DFT results

I trapped at a vacancy of Sc in Al3Sc (space group Pm-3m) (I next to 3 Sc and 9 Al, one Al atom moved from its own site to a site of Sc) was studied in r2SCAN meta-GGA, where its vibrational energy ħω of I in the fixed host (lowest of three modes) equals 11 meV, its vibrational energy ħω of I in the fixed host (middle of three modes) equals 13 meV and its vibrational energy ħω of I in the fixed host (highest of three modes) equals 15 meV.

Within r2SCAN meta-GGA, iodine diffusing interstitially in CuAl2 (space group I4/mcm) (via kick-out of Al by I, at the rate-limiting saddle point for 3D diffusion, I coordinated by 4 Cu and 5 Al, host Al off-lattice) is found to have a vibrational energy ħω of I in the fixed host (lower of two modes across the path) of 13 meV and a vibrational energy ħω of I in the fixed host (higher of two modes across the path) of 17 meV.

I trapped at a vacancy in Cu (space group Fm-3m) (I coordinated by 12 Cu) was studied in r2SCAN meta-GGA, where its vibrational energy ħω of I in the fixed host (lowest of three modes) equals 15 meV, its vibrational energy ħω of I in the fixed host (middle of three modes) equals 15 meV and its vibrational energy ħω of I in the fixed host (highest of three modes) equals 15 meV.